Computed values

ωB97M-V/SMD//B3LYP-D4 with 12 explicit outer waters run on aqueous [Bi(C6H6O7)(H2O)5]⁺, dodecahedral, singlet, ligand bound by 1 alcohol OH and 2 carboxyl O, protonated at carboxyl O and coordinated alcohol O; ligand, in any protonation state: citrate finished: total intrinsic atomic orbital (IAO) charge on the outer waters = 0.34 e
ωB97M-V/SMD//B3LYP-D4 with 12 explicit outer waters run on uncharged aqueous species [MoO(H3SiO4)(OH)2(H2O)2], octahedral, doublet, ligand bound by 1 O, protonated at O ×3; ligand, in any protonation state: silicate finished: total intrinsic atomic orbital (IAO) charge on the outer waters = 0.16 e
ωB97M-V/SMD//B3LYP-D4 with 12 explicit outer waters run on [WO2(C2H4NO2)(OH)2]⁻ in aqueous solution, octahedral, singlet, ligand bound by 1 O on N and 1 carbonyl O, protonated at amide N; ligand, in any protonation state: acetohydroxamate finished: total intrinsic atomic orbital (IAO) charge on the outer waters = -0.22 e
ωB97M-V/SMD//B3LYP-D4 with 12 explicit outer waters run on [AsO(C6H4O2)]⁻ in aqueous solution, trigonal pyramidal, singlet, ligand bound by 2 phenolic O; ligand, in any protonation state: catecholate finished: total intrinsic atomic orbital (IAO) charge on the outer waters = -0.39 e
ωB97M-V/SMD//B3LYP-D4 with 12 explicit outer waters run on aqueous species CeO(C2H5NO2)(H2O)5²⁺, pentagonal bipyramidal, singlet, ligand bound by 1 carboxyl O, protonated at amine N; ligand, in any protonation state: glycinate (remark: a species may have a lower form) finished: total intrinsic atomic orbital (IAO) charge on the outer waters = 0.47 e
ωB97M-V/SMD//B3LYP-D4 with 12 explicit outer waters run on uncharged aqueous species [Y(C2H5O7P2)(H2O)6], square antiprismatic, singlet, ligand bound by 2 phosphoryl O, protonated at alcohol O and phosphoryl O; ligand, in any protonation state: 1-hydroxyethane-1,1-diphosphonate finished: total intrinsic atomic orbital (IAO) charge on the outer waters = 0.08 e
ωB97M-V/SMD//B3LYP-D4 with 12 explicit outer waters run on aqueous species Sc(C2H7O7P2)(H2O)6²⁺, square antiprismatic, singlet, ligand bound by 2 phosphoryl O, protonated at alcohol O and phosphoryl O ×3; ligand, in any protonation state: 1-hydroxyethane-1,1-diphosphonate finished: total intrinsic atomic orbital (IAO) charge on the outer waters = 0.77 e
ωB97M-V/SMD//B3LYP-D4 with 12 explicit outer waters run on TeO(C3H2O4)(OH)4²⁻ (aq), octahedral, singlet, ligand bound by 1 carboxyl O; ligand, in any protonation state: malonate finished: total intrinsic atomic orbital (IAO) charge on the outer waters = -0.55 e
ωB97M-V/SMD//B3LYP-D4 with 12 explicit outer waters run on [Ba(C3H2O4)(OH)(H2O)5]⁻ in aqueous solution, dodecahedral, singlet, ligand bound by 2 carboxyl O; ligand, in any protonation state: malonate (remark: a species may have a lower form) finished: total intrinsic atomic orbital (IAO) charge on the outer waters = -0.39 e
ωB97M-V/SMD//B3LYP-D4 with 12 explicit outer waters run on [CuF2(H2O)4]+ in aqueous media, octahedral, triplet (remark: a species often fell apart among outer waters) finished: total intrinsic atomic orbital (IAO) charge on the outer waters = 0.51 e
ωB97M-V/SMD//B3LYP-D4 with 12 explicit outer waters run on [Ge(C2H2O3)(OH)3]⁻ in aqueous solution, trigonal bipyramidal, singlet, ligand bound by 1 alcohol O and 1 carboxyl O; ligand, in any protonation state: glycolate finished: total intrinsic atomic orbital (IAO) charge on the outer waters = -0.36 e
ωB97M-V/SMD//B3LYP-D4 with 12 explicit outer waters run on [As(H2SiO4)(OH)2]⁻ in aqueous solution, trigonal pyramidal, singlet, ligand bound by 1 O, protonated at O ×2; ligand, in any protonation state: silicate finished: total intrinsic atomic orbital (IAO) charge on the outer waters = -0.25 e
ωB97M-V/SMD//B3LYP-D4 with 12 explicit outer waters run on [Ce(C4H5NO4)(H2O)6]+ in aqueous media, tricapped trigonal prismatic, doublet, ligand bound by 1 amine N and 2 carboxyl O; ligand, in any protonation state: L-aspartate finished: total intrinsic atomic orbital (IAO) charge on the outer waters = 0.20 e
ωB97M-V/SMD//B3LYP-D4 with 12 explicit outer waters run on [AsO2(H3SiO4)2]⁻ in aqueous solution, tetrahedral, singlet, ligand bound by 2 O, protonated at O ×6; ligand, in any protonation state: silicate finished: total intrinsic atomic orbital (IAO) charge on the outer waters = -0.07 e
ωB97M-V/SMD//B3LYP-D4 with 12 explicit outer waters run on aqueous [Y(C2O4)(OH)(H2O)5], dodecahedral, singlet, ligand bound by 2 carboxyl O; ligand, in any protonation state: oxalate finished: total intrinsic atomic orbital (IAO) charge on the outer waters = 0.07 e
ωB97M-V/SMD//B3LYP-D4 with 12 explicit outer waters run on TiO(C2H4NO2)2(OH)2²⁻ (aq), octahedral, singlet, ligand bound by 2 amine N and 1 carboxyl O; ligand, in any protonation state: glycinate finished: total intrinsic atomic orbital (IAO) charge on the outer waters = -0.70 e
ωB97M-V/SMD//B3LYP-D4 with 12 explicit outer waters run on aqueous species V(NH3)(H2O)5²⁺, octahedral, quartet finished: total intrinsic atomic orbital (IAO) charge on the outer waters = 0.57 e
ωB97M-V/SMD//B3LYP-D4 with 12 explicit outer waters run on aqueous species Hf(C9H6NO)(OH)(H2O)5²⁺, dodecahedral, singlet, ligand bound by 1 phenolic O and 1 ring N; ligand, in any protonation state: 8-hydroxyquinolinate finished: total intrinsic atomic orbital (IAO) charge on the outer waters = 0.53 e